When Cu₃OCl [Cmme, No. 67] is calculated with HSE06, the computed electronic band gap is 2.2 eV.